First-principles data

r2SCAN gives NbNd2KO6 in P21/c, #14 a density of 5.55 g/cm^3 and a decomposition energy (negative if stable) of 91 meV/atom. r²SCAN+rVV10 predicts that InTa3 in Pm-3n, #223 has a density of 14.83 g/cm^3, a decomposition energy (negative if stable) of 74 meV/atom, a crystal binding energy relative to isolated atoms of 6.85 eV atom⁻¹ and a density of states at the Fermi energy of 1.58 per eV per atom. r²SCAN+rVV10 predicts that CuPd3Ca2 in R-3m, #166 has a density of 7.14 g/cm^3, a decomposition energy (negative if stable) of -28 meV/atom, a crystal binding energy relative to isolated atoms of 4.26 eV atom⁻¹ and a density of states at the Fermi energy of 0.36 per eV per atom. r²SCAN+rVV10 gives Zn2BaSi2O7 in Cmcm, #63 a density of 4.36 g/cm^3, a decomposition energy (negative if stable) of -1 meV/atom and a crystal binding energy relative to isolated atoms of 5.65 eV atom⁻¹. r2SCAN predicts that Hf27N26 in Fm-3m, #225 (no spin) has a density of 13.76 g/cm^3, a crystal binding energy relative to isolated atoms of 7.44 eV atom⁻¹ and a density of states at the Fermi energy of 0.289 per eV per atom. r2SCAN predicts that Y4Ge3 in I-43d, #220 has a density of 5.50 g/cm^3, a decomposition energy (negative if stable) of -33 meV/atom, a crystal binding energy relative to isolated atoms of 5.03 eV atom⁻¹ and a density of states at the Fermi energy of 0.05 per eV per atom. r²SCAN+rVV10 gives Ti2AlGe3 in Amm2 a density of 6.01 g/cm^3, a decomposition energy (negative if stable) of -11 meV/atom, a crystal binding energy relative to isolated atoms of 4.80 eV atom⁻¹ and a density of states at the Fermi energy of 0.30 per eV per atom. r²SCAN+rVV10 gives ZnAg2SiS4 in Pc, #7 a density of 4.42 g/cm^3, a decomposition energy (negative if stable) of -12 meV/atom and a crystal binding energy relative to isolated atoms of 3.75 eV atom⁻¹. In experiments on ZnAg2SiS4 (Pc), the density is 4.366 g/cm³ (monoclinic, calculated from X-ray cell). r²SCAN+U+rVV10 gives FeBi2O6 in P321, #150 a density of 8.22 g/cm^3, a decomposition energy (negative if stable) of 45 meV/atom and a density of states at the Fermi energy of 0.19 per eV per atom. r2SCAN gives Mg3Ga2O6 in Pmc21 a density of 4.88 g/cm^3, a decomposition energy (negative if stable) of 85 meV/atom and a crystal binding energy relative to isolated atoms of 5.05 eV atom⁻¹. r2SCAN gives Ti2FeCoSb2 in R3m a density of 7.28 g/cm^3, a decomposition energy (negative if stable) of 33 meV/atom, a crystal binding energy relative to isolated atoms of 4.46 eV atom⁻¹ and a density of states at the Fermi energy of 0.43 per eV per atom. r2SCAN gives Pd2NdSi in Pnma, #62 a density of 8.64 g/cm^3, a decomposition energy (negative if stable) of 0 meV/atom and a density of states at the Fermi energy of 0.40 per eV per atom.